Calculated properties

1. bare Ta(110), C atom (in C5O5W; bonded to O and W, and to 3 Ta of the surface; one of 3 alike) of reacted W(CO)6 (split into C5O5W (on Ta) and CO (on Ta)), coverage 0.81 per nm²: PBEsol ΔSCF on r²SCAN+rVV10 geometries (remark: its lab check passed, but had no case like this; other products may be lower) C 1s binding energy (referenced to the Fermi level, calibrated to one measured line) 284.70 eV
2. hydroxylated α-Al2O3(0001), with 15.3 bridging OH per nm², Cl atom (in Cl3W; bonded to W; accepting an H bond from O; one of 3 alike) of the adsorbed product of the step O-H* + O-WCl4* → (O)2WCl3* + HCl (earlier: WCl5 binds at O-H and loses Cl as HCl), coverage 0.73 per nm²: r²SCAN ΔSCF on r²SCAN+rVV10 geometries (remark: not checked against measurements; the product may have lower forms) Cl 2p3/2 CLS in the initial-state approximation, relative to Cl bonded to H in isolated HCl molecules -2.45 eV
3. a Si dangling bond (backed by two Si and one Ge) near the interface of HfO2/SiO2 on Si0.75Ge0.25(001) strained to Si, 0.4 Å into the Si0.75Ge0.25 from interface 1, the upper (001) face of Si0.75Ge0.25 against SiO2, total charge 0, reaction: Si-H + H2O → Si-OH + H2: HISS + transition-state theory with a kT/h prefactor (remark: one path at one site in one model; the products have a lower arrangement; not checked against measurements) log10 of the backward rate constant in s⁻¹, including ZPE correction, at 125 °C -7.6, log10 of the backward rate constant in s⁻¹, including ZPE correction, at 400 °C 1.0
4. perovskite KTaO3:Na (2 Na_K per 8 f.u.), one quasi-random cell, stress-free: HSE06 on r²SCAN+rVV10 geometries (remark: not checked against measurements) ΔE_f w.r.t. 0.75 KTaO3 + 0.25 NaTaO3 (both perovskite) 17.5 meV per formula unit
5. RuSi (Pm-3m), under a constant hydrostatic pressure of 4 GPa, in tension along [111], other stresses relaxed, stress and strain counted from the hydrostatic state: DFT (r2SCAN) length of the most stretched Ru–Si bond at 0% tensile strain 2.511 Å, length of the most stretched Ru–Si bond at 1% tensile strain 2.536 Å, length of the most stretched Ru–Si bond at 2.5% tensile strain 2.574 Å, length of the most stretched Ru–Si bond at 5% tensile strain 2.637 Å, length of the most stretched Ru–Si bond at 7.5% tensile strain 2.700 Å
6. clean (111) surface of rhodium, Cl atom (in Cl2OW; bonded to W, and to Rh of the surface) of reacted WOCl4 (split into Cl2OW (on Rh) and 2 × Cl (on Rh)), coverage 1.01 per nm²: r²SCAN ΔSCF on r²SCAN+rVV10 geometries (remark: its lab check passed, but had no case like this; other products may be lower) Cl 2p3/2 binding energy (referenced to the Fermi level, calibrated to one measured line) 198.82 eV
7. rutile SnO2 (P4_2/mnm), interstitial gold (Au_i) diffusion, path: the lowest for long-range travel along one line, charge +3: DFT (PBEsol) (remark: not checked against measurements) lowest principal component of the activation elastic dipole tensor, transition state minus the orientation average of the ground state (positive if the crystal expands) -3.3 eV, middle eigenvalue of ΔP = P_saddle − ⟨P_ground state⟩, with ⟨ ⟩ the average over orientations (positive for lattice expansion) 0.4 eV, max. principal value of the migration dipole tensor, transition state minus orientational average of the ground state (> 0 for expansion) 0.4 eV
8. reaction Zr(N(CH3)2)4(g) + 3/2 [AlI3]2(g) + 5/2 H2(g) → ZrAl3(s) + 4 CH3NCH2(g) + 9 HI(g): optB88-vdW//rev-vdW-DF2 (remark: this method missed its lab check, putting depositions too far uphill) ΔE_el for the reaction 15.11 eV, ΔG_rxn (200 °C, each gas at 1 bar) 8.72 eV, ΔG_rxn (300 °C, each gas at 1 bar) 7.59 eV, ΔG_rxn (400 °C, each gas at 1 bar) 6.47 eV
9. Al(acetylacetonato)(CH3)2 on a (111)-oriented Mo substrate, acac: acetylacetonate: optB88-vdW//rev-vdW-DF2 (remark: the same calculation in rev-vdW-DF2 missed its lab check on binding energies) Gibbs free energy change on adsorption (harmonic) at 200 °C and 10 Pa -1.72 eV, Gibbs free energy change on adsorption (harmonic) at 300 °C and 10 Pa -1.38 eV, Gibbs free energy change on adsorption (harmonic) at 400 °C and 10 Pa -1.05 eV
10. the reactant complex of the gas-phase protolysis RuF5 + HI → RuF4I + HF, quartet: r²SCAN-D4//ωB97X-D3(BJ) (remark: not checked against measurements) ΔH(298 K) relative to separated reactants -86.0 kJ/mol
11. amorphous InGaZnO4 of low density (5.53 g/cm³), Zn atom (bonded to 4 O; 3.32 Å from the defect) at an O vacancy with one H 2.7 Å away (charge -1; as H on metal; the missing O was bonded to 1 Ga and 2 Zn; the metals nearest to the vacant site are Ga at 1.4 Å, Zn at 1.8 Å, Ga at 2.9 Å, Zn at 3.4 Å and Ga at 3.7 Å): HSE06 on r²SCAN geometries (remark: such values missed their lab check; a learned potential made the glass; metals trap two of the electrons, and in HSE06 such forms are almost never as stable as charge +1; the sign means little, as η is near 1) ⁶⁷Zn NQCC (C_Q) 15.7 MHz
12. non-crystalline Ga-Zn oxide of metal composition Ga:Zn = 1:5, O atom (bonded to 1 Ga and 2 Zn; 2.64 Å from the defect) at interstitial H (charge -1; as a hydroxyl; nearest metals Zn at 2.3 Å, Zn at 2.5 Å, Zn at 2.8 Å, Zn at 3.0 Å and Zn at 3.4 Å): DFT (r2SCAN) (remark: such values missed their lab check; a learned potential made the glass; metals trap two of the electrons, and in HSE06 such forms are almost never as stable as charge +1; includes a lasting rearrangement of the glass) ¹⁷O QCC (C_Q) 3.91 MHz, η_Q 0.47
13. loss of CH3CH(CH2)CH3 from cyclopentadienyl Al(CH3CH(CH2)CH3)2(Cp)* to give Al(CH3CH(CH2)CH3)(Cp)* and CH3CH(CH2)CH3* on the Al termination of Ni2Al3(10-11): harmonic transition-state theory on RPBE//rev-vdW-DF2 (remark: an adsorbate's ring lies on the surface, and has nearly left its metal) lg(k_fwd/s⁻¹) at 200 °C 7.6, lg(k_fwd/s⁻¹) at 300 °C 8.4, lg(k_fwd/s⁻¹) at 400 °C 9.0
14. the reaction Mo((CH3)3CN)2(N(CH3)2)2* → Mo((CH3)3CN)2(N(CH3)2)* + N(CH3)2* on Si-terminated tetragonal MoSi2(112) precovered with 19.4 Mo per nm², 1.65 nm² cell: harmonic transition-state theory on optB88-vdW//rev-vdW-DF2 (remark: the same calculation in rev-vdW-DF2 missed its lab check on clean surfaces' barriers; no saddle, as the path falls straight to the products; may be too fast, as any rise to the separated fragments isn't counted) base-10 logarithm of the reactive sticking coefficient at 300 °C 0.0
15. amorphous GeSe network, one Ar atom, at one cell's lowest site, centred 3.36 Å from the nearest atom of the undisturbed glass, closest contact Ar to Se 3.46 Å, at rest: r²SCAN+rVV10 (remark: a learned potential made the glass) harmonic vibrational frequency of the guest's highest mode with the glass atoms frozen 90 cm-1, 2nd highest harmonic frequency of the guest (host atoms fixed) 70 cm-1, harmonic wavenumber ν̃ of the 3rd highest guest mode in a rigid glass matrix 30 cm-1
16. α-cristobalite SiO2(101) surface with 4.9 single silanol groups per nm², band of the twist of CH2 bonded to C and O (the higher in wavenumber of 2 such; one mode per cell) at the reacting site after the step O-HfCl3* + glycol → O-HfCl2(OCH2CH2OH)* + HCl (earlier: HfCl4 binds at O-H and loses Cl as HCl), 1.6 nm² cell: rev-vdW-DF2 (remark: not checked against measurements; the product may have lower forms) infrared intensity per cell for polarization perpendicular to the surface 3.8 km/mol
17. single I impurity on a subsurface Ni site 3.4 Å deep in ferromagnetic Ni(100): rev-vdW-DF2 Δz of I from the topmost clean-surface atoms (positive outward) -3.39 Å, distance of I from the ideal lattice position 0.06 Å, shortest I–Ni distance 2.53 Å, Bader charge of the iodine atom 0.10 e, change in the slab's magnetic moment -2.6 μ_B, Δr_max (host atoms) 0.19 Å
18. amorphous mixed oxide of indium, gallium and zinc in the atomic proportions 2:1:1, In atom (bonded to 6 O; 3.56 Å from the defect) at an O vacancy (charge +2; the missing O was bonded to 3 In and 1 Ga; nearest metals In at 2.2 Å, In at 2.3 Å, Ga at 2.4 Å, In at 2.5 Å and In at 3.3 Å): LAK on r²SCAN geometries (remark: such values missed their lab check, which had only other elements; a learned potential made the glass; the sign means little, as η is near 1) ¹¹⁵In nuclear quadrupole coupling constant (C_Q) 222 MHz
19. clean (110) surface of tungsten, surface W atom (bonded to 10 W, and to N of the adsorbate; 0.2 Å above the adsorbate-free surface's top heavy atom) beside intact adsorbed HfCp(NMe2)3, coverage 0.88 per nm²: r²SCAN+rVV10 (remark: partly dissociated, with a bond stretched by over 18%) lower end of the W–W bond-length range 2.74 Å, length of the longest tungsten–tungsten bond 3.25 Å, W(surface)-N(adsorbate) bond distance 2.21 Å
20. the gas-phase dissociative electron attachment e⁻ + Cr(CO)4(OH2) → Cr(CO)4⁻ + H2O: ωB97M-V//ωB97X-D3(BJ) (remark: not checked against measurements) thermodynamic threshold energy at 0 K -0.53 eV
21. ZrHfO4 (Pc), tungsten atom occupying a hafnium lattice site adjacent to an aluminum atom occupying a zirconium lattice site (W_Hf–Al_Zr), polar orthorhombic phase, Hf and Zr in alternate (001) planes, charge -1, spin 1, about C1 symmetry, nucleus: O with 1 W at 2.05 Å, 1 Al at 2.08 Å, 1 Zr at 2.11 Å and 1 Hf at 2.24 Å, 2.05 Å from the atom with the most spin: hybrid DFT (HSE06) ¹⁷O A_iso 1.11 MHz, ¹⁷O dipolar hyperfine coupling T (A∥ = a_iso + 2T) 2.58 MHz, nuclear quadrupole coupling constant of ¹⁷O -2.45 MHz, quadrupolar asymmetry parameter η_Q 0.34, Voronoi atomic spin population ρ 0.058 electrons, l = 1 component of the spin population in the atom's PAW sphere 0.012 electrons
22. SiH3 adsorbed on Cl-precovered (8.7 nm⁻²) Si-terminated NiSi2(111), 1.15 nm² cell: r²SCAN+rVV10//rev-vdW-DF2 (remark: the same calculation in rev-vdW-DF2 missed its lab check on clean surfaces; the surface itself rearranges; the layer rearranges into a higher form than its reference, and a lower one may exist; an adsorbed state may be short-lived) formation energy referenced to gas-phase SiH4 and H2 0.57 eV, adsorption energy relative to that on the clean surface (positive = destabilized) 1.33 eV
23. amorphous mixed oxide of indium, gallium and zinc in the atomic proportions 2:3:1, Ga atom (bonded to 4 O; 3.85 Å from the defect) at an O vacancy with one H 2.5 Å away (charge -1; as H on metal; the missing O was bonded to 2 Ga and 1 Zn; the metals nearest to the vacant site are Ga at 1.4 Å, Zn at 1.6 Å, Ga at 2.9 Å, Ga at 3.4 Å and Zn at 3.4 Å): DFT (r2SCAN) (remark: such values missed their lab check; a learned potential made the glass; metals trap two of the electrons, and in HSE06 such forms are almost never as stable as charge +1) C_Q(⁷¹Ga) 18.6 MHz, η_Q 0.78
24. a free-standing (0001) film of 7 cation layers cut from wurtzite (P63mc) AlN, 2×2 cell, with 3 × (OH⁻ added on the positive face and H⁺ added on the negative face), doped with 1 In for Al per 33 Å² cell, dopants in the outermost cation layer at the polarization's positive face: PBEsol on r²SCAN+rVV10 geometries (remark: the same calculation in r2SCAN+rVV10 missed its lab check) In segregation energy from the middle of the slab, negative values favourable -1.037 eV per In